{"compound": "In5CuCa", "space_group": "P4/mmm", "method": "r²SCAN", "electron-phonon resistivity at 300 K [micro-ohm cm]": 16.1}
{"compound": "HgCd2Sn2Te5", "space_group": "Imm2", "method": "GGA-PBEsol", "heat of formation [eV per atom]": -0.24}